Simulation summary

Formula	Symmetry	Theory	Density of states within about 0.2 eV of the Fermi energy [states/eV per atom]
Ru₅Ni	P6̄m2, No. 187	r2SCAN+rVV10	0.909